DFT results

| Crystal | Symmetry | System | Theory | Calculated maximum bandgap in the neighbourhood of the Fermi energy [eV] | Calculated occupied-unoccupied gap [eV] | expt. |
|---|---|---|---|---|---|---|
| Cd2HgZn3Se6 | P3m1 | neutral Zn_i, 36-site supercell | RS-DDH | 0.495 | 0.495 | - |
| Hf2ZrSn2Se10 | P-3m1 | - | DD-RSH-CAM | 1.162 | 1.162 | - |
| B3 zinc(II) oxide | - | Te_O, substituted fraction x = 1/16 | PBEsol | 0.250 | 0.250 | undoped ZnO (zinc blende, F-43m): band gap 3.27 eV |
| ZrTiFe2Ir2Al2 | P-4m2 | - | evGW0@r2SCAN | 0.900 | 0.900 | - |